| compound | system | method | remark | χ (bulk CBM, two-surface average) [eV] |
|---|---|---|---|---|
| free-standing (110) film of 10 cation layers cut from zinc blende (F-43m) AlN | indexed on a 4.4 × 4.4 × 4.4 Å cell, 2×2 cell, with 3 HF taken up on each face per 54 Å² cell | r²SCAN+rVV10 | not checked against measurements; sensitive to the arrangement of H; the k-mesh can miss a band edge | 4.11 |